Compound  Symmetry  Theory  Result
As2 Mn1 Na1 Tc1  I4̄m2  r²SCAN  volume 19.4 Å³ per atom
Fe1 Ge3 Ir4 La2  P4̄m2  r²SCAN  electrons per atom (filled shells, La 5d) 2.2; band centre from the Fermi level (filled shells, La 5d) -2.85 eV; electrons per atom (filled shells, La 4f) 0.2; band centre from the Fermi level (filled shells, La 4f) -2.16 eV; electrons per atom (filled shells, Fe 3d) 6.5; band centre from the Fermi level (filled shells, Fe 3d) -3.43 eV
C3 O1 Se3 Y8  R3̄m  r²SCAN  mean Bader basin volume (Y) 16.5 Å³; mean Bader basin volume (C) 22.9 Å³; mean Bader basin volume (O) 16.5 Å³; mean Bader basin volume (Se) 30.4 Å³
Ir1 Se6 Ta2  C2/m  r2SCAN+rVV10  interband ε2 (3 eV) 10; interband ε2 (5 eV) 11
Br6 Cs5 Na1  C2/m  HSE  calculated band gap 5.36 eV
Cr3 Ge2 Mo3  Pmm2  r²SCAN  mean Bader basin volume (Mo) 15.3 Å³; mean Bader basin volume (Cr) 11.5 Å³; mean Bader basin volume (Ge) 16.0 Å³
In1 Pd2 Ti2  P4/mbm  r²SCAN  states at the Fermi level per eV per atom of its element (Ti 3d) 1.26; states at the Fermi level per eV per atom of its element (Pd 4d) 0.22; states at the Fermi level per eV per atom of its element (In 5s) 0.025; states at the Fermi level per eV per atom of its element (In 5p) 0.33
B1 Ca1 O5 Ru1  C2/c  r²SCAN  gap slope with pressure -1.6 meV/GPa; calculated gap slope with log volume 0.26 eV; calculated least direct gap slope with log volume -0.15 eV; log moment slope with log volume 0.37; hydrostatic bulk modulus 165 GPa
As1 Pd1 S1  P2₁3  r²SCAN  permittivity at 633 nm (ε1) 1.7; permittivity at 633 nm (ε2) 13
SrMgAmRuO6  Pc  r²SCAN  electron density of states mass 6.0 m_e; effective density of conduction states at 300 K 3.6e+20 per cm³; distance to the next conduction band of its spin 0.00 eV; distance to the conduction bottom of the other spin 2.28 eV; hole mass 3.4 m_e; hole density of states mass 2.2 m_e
Sb2 Se5 Sn2  P3̄m1  r2SCAN+rVV10  hole mass (in the ab plane) 0.34 m_e; hole mass (along c) 0.18 m_e
Zr2Zn3Ga3  Pmmm  r²SCAN  bulk modulus 113 GPa